formula  case  method  remark  result
orthorhombic Hf0.5Zr0.5O2(100) on amorphous SiO2  added Al atom (bonded to 4 O at 1.74 to 1.84 Å; 1.2 Å into the orthorhombic Hf0.5Zr0.5O2 from the interface) at an O vacancy with 2 Al in place of Hf and Zr beside it (charge -2; 1.0 Å into the orthorhombic Hf0.5Zr0.5O2 from the interface) in a stack  PBEsol ΔSCF on HSE06 geometries  atoms' shifts narrowly missed their lab check; one small model of the interface; the alloy is an ordered stand-in  core-level Al 2p binding energy (from the valence band maximum of orthorhombic Hf0.5Zr0.5O2, calibrated to one measured line) 71.97 eV
Ti3AlC(001)–amorphous HfO2–Ti3AlC(001) junction  Al atom (bonded to 1 N at 1.84 Å and 7 Ti at 2.79 to 3.17 Å; bonded to the added N; in the electrode's outer plane) at N on O's site (1.6 Å into the amorphous HfO2 from the electrode's outer plane) in a stack  PBEsol ΔSCF on r2SCAN geometries  atoms' shifts narrowly missed their lab check; one small model of the interface; the stack's own moments are left out  Al 2p BE (vs. EF, calibrated to one measured line) 72.73 eV